Zn₅S₂SeTe₂ (Cm)
functional: DFT (PBEsol)
remark: doubtful
static dielectric constant: 10.8

Rb₂GeF₄Br₂ (I4/mmm)
functional: DFT (PBEsol)
static dielectric constant: 5.0

Ca4S3Se (P4/mmm)
functional: r2SCAN meta-GGA
static dielectric constant: 11.1

SnS₂ (Fd3̄m)
functional: r2SCAN meta-GGA
static dielectric constant: 12.6
experiment: SnS2 (P-3m1): static permittivity 17.8 (in the basal plane, infrared reflectivity)